Calculated properties

## magnesium mercury zinc selenide (MgHgZnSe3) in Imm2, no. 44
r²SCAN results
atomic volume: 26.1 Å3/atom

## intermetallic CoNi4Al5 in P3m1, no. 156
MACE-MPA-0 (machine-learned potential) results
G_Hill: 56.83 GPa
modulus of elasticity (Hill average): 150.3 GPa
single-crystal elastic constant C11: 194.6 GPa
single-crystal elastic constant C12: 100.3 GPa
single-crystal elastic constant C13: 100.3 GPa
single-crystal elastic constant C33: 297.5 GPa

## scandium oxyiodide in Pmmn, no. 59
r²SCAN+rVV10 results
heat of formation: -2.96 eV atom⁻¹

## In2Ga3As2P3 in Imm2, no. 44
PBEsol results
electron effective mass: 0.05 m_e

## BaEuIrZn6 in P3m1
r²SCAN results
net magnetization: 0.80 μB per atom

## sodium magnesium antimonide (NaMgSb) in P4/nmm, no. 129, -1% [110] uniaxial strain
PET-OMAD-S+D3(BJ) (machine-learned potential) results
strain-induced change in total energy: 0.363 meV per atom
uniaxial stress (+ tensile, − compressive): -0.458 GPa

## FeTeMoO6 in P21212, no. 18
r²SCAN+rVV10 results
remark: not the ground state
atomic volume: 13.0 Å3/atom

## calcium iron nickel silicide (CaFeNiSi2) in I-4m2, no. 119
WC results
atomic volume: 14.8 Å3/atom